Calculated properties

| formula | space group | system | method | remark | site spin magnetisation (Voronoi-cell integration) [electrons] |
|---|---|---|---|---|---|
| monoclinic hafnium oxide | - | Si_Hf–Si_Hf complex, charge +1, spin 1/2, about C1 symmetry, nucleus: Hf with 7 O at 2.01 to 2.27 Å, 2.27 Å from the atom with the most spin | PBEsol on HSE06 geometries | - | -0.009 |
| 4H-silicon carbide | - | Si-site Ga adjacent to Si-site vanadium, 4H polytype, charge -1, spin 1/2, on the hexagonal site of Si and the quasi-cubic site of Si, about Cs symmetry, nucleus: Si with 4 C at 1.86 to 1.89 Å, 3.1 Å from the atom with the most spin, mean of 4 alike | PBEsol on HSE06 geometries | - | 0.010 |
| ordered Hf0.5Zr0.5O2 | Pc | Cr_Hf defect, polar orthorhombic phase, Hf and Zr in alternate (001) planes, charge +1, spin 1/2, about C1 symmetry, nucleus: Zr with 7 O at 2.03 to 2.30 Å, 3.33 Å from the atom with the most spin | r2SCAN on HSE06 geometries | may be spin-contaminated | 0.006 |
| monoclinic zirconia | P2_1/c | C_O–Ta_Zr complex, charge 0, spin 1/2, on the O site with 4 Zr at a mean 2.21 Å, about C1 symmetry, nucleus: Ta with 6 O at 1.95 to 2.28 Å and 1 C at 2.04 Å, part of the defect, 2.04 Å from the atom with the most spin | PBEsol on HSE06 geometries | this charge is never the stable one | -0.002 |